DFT results

[DFT-PBEsol] VSiC2 (11-20) surface (No. 156), 4.7 Å film: surface energy = 2.4 J/m^2